Within DFT-r2SCAN, an O atom (bonded to 1 In, 1 Ga and 1 Zn; 3.04 Å from the defect) at an O vacancy (charge 0; the missing O was bonded to 1 In, 1 Ga and 1 Zn; nearest metals Ga at 1.7 Å, Zn at 1.8 Å, In at 2.4 Å, Zn at 3.2 Å and In at 3.4 Å) in amorphous InGaZnO4 (remark: not checked against measurements; a learned potential made the glass; with the core hole its sign may differ) is found to have an initial-state O 1s core-level binding energy shift relative to the O average in the defect-free film of -0.23 eV and an O 1s binding energy shift in the initial-state approximation, relative to the same atom without the defect of -0.12 eV.